| compound | space group | theory | result |
|---|---|---|---|
| BaSrYVO₆ | I4̄, No. 82 | r²SCAN | atomic volume 13.7 Å3/atom |
| RuPd₃Ir₂Si₃ | Cm, No. 8 | r²SCAN+SOC | DOS near E_F (about ±0.4 eV) 0.629 states/eV per atom; E − E(Amm2 ordering) 1.497 meV atom⁻¹ |